Computed values

Formula; System; Method; Remark; Result
clean Si(001)-(2×1) under +3.0% biaxial strain; "reaction SiH2Cl2(g) → SiH2Cl* + Cl* (dissociative adsorption; the two halves go to facing atoms of two dimer rows) at whichever two nearby dimer atoms give the lowest path (bare Si and bare Si), A = 2.51 nm² per surface cell"; RPBE//r²SCAN+rVV10; "not checked against measurements; a bare dimer is flat rather than buckled in some state; on this stretched face a flat dimer may be lower; the surface has already gained unpaired spins"; adsorption energy before reaction, E(adsorbed) − E(separated) 0.36 eV
α-cristobalite SiO2(101) surface with a single-silanol density of 4.9 nm⁻²; "reaction O-Hf(OMe)3* + H → O-Hf(OMe)2* + MeOH (ligand's removal by a hydrogen atom; following O-H* + Hf(OMe)4 → O-Hf(OMe)3* + MeOH; the grafted Hf is bonded to one O and one OH of the surface), A = 1.63 nm² per surface cell"; r²SCAN+rVV10; not checked against measurements; "adsorption energy before reaction, E(adsorbed) − E(separated) -0.16 eV; energy change on going from the separated reactants to the separated products 0.80 eV; reaction energy to the adsorbed product state, referenced to the separated reactants, before desorption 0.02 eV; energy required to desorb the gaseous product 0.78 eV"